Calculated properties

With r2SCAN+rVV10, we obtain for PaGaTlCl6 (P-31c, trigonal) a magnitude of ms(Pa) with SOC of 0.85 μB and a net μ_spin (SOC) of 0.93 μB per formula unit. With r²SCAN, we obtain for CaBi2NpO8 (Cmmm) a distance between the nearest neptunium and oxygen atoms of 2.02 Å, a distance between the nearest bismuth and oxygen atoms of 2.17 Å and a distance between the nearest calcium and oxygen atoms of 2.30 Å.